Simulation summary

silicon (100) surface in the 2×1 reconstruction with one chlorine atom at each end of every dimer, etch step (*Si)2(*SiCl)Si• + CH2F2(g) → (*Si)2(*SiCl)SiF + CH2F(g) (the dangling bond taking F from CH2F2), simulation box with 1.18 nm² in-plane area by r2SCAN+rVV10 → change in the cell's outward dipole (at the transition state, from the surface before the step) 0.38 e Å, Hirshfeld charge of the reacting Si atom (at the transition state) 0.09 e, Hirshfeld charge of the reacting C atom (at the transition state) 0.14 e, Hirshfeld charge of the reacting F atom (at the transition state) -0.11 e, change in the cell's outward dipole (after the step, with any gaseous product gone, from the surface before the step) -0.07 e Å
Ge(110) with a single hydrogen atom chemisorbed on each first-layer germanium atom, etch step (*Ge)(*GeH)2GeF + HCl(g) → (*Ge)(*GeH)GeClF + *GeH2 (HCl breaking the Ge-Ge chain bond), simulation box with 1.36 nm² in-plane area by r2SCAN+rVV10 → change in the cell's outward dipole (at the transition state, from the surface before the step) -0.12 e Å, Hirshfeld charge of the reacting Cl atom (at the transition state) -0.10 e, Hirshfeld charge of the reacting H atom (at the transition state) -0.01 e, change in the cell's outward dipole (with the products adsorbed, from the surface before the step) -0.08 e Å